Simulation summary

Rb2PtSi2 (P-3m1)
functional: PET-MAD-S 1.6 (machine-learned potential)
energy of formation: -0.07 eV/atom

HgCd3Se2Te2 (P3m1, trigonal)
functional: Stillinger-Weber (force field)
elastic constant C44: 20.22 GPa
Poisson's ratio (Hill average): 0.297
longitudinal speed of sound in a polycrystal: 3.455 km/s
transverse speed of sound in a polycrystal: 1.858 km/s
elastic Debye temperature: 197.4 K

LiBiPb2O6 (P4/mmm)
functional: MACE-MPA-0 (machine-learned potential)
volume: 15.3 Å³/atom

MoZrN2 (P-6m2, hexagonal), under biaxial strain of -1% in the (10-10) plane
functional: DFT (r2SCAN)
remark: doubtful
mean Fermi velocity: 2.568 10⁵ m/s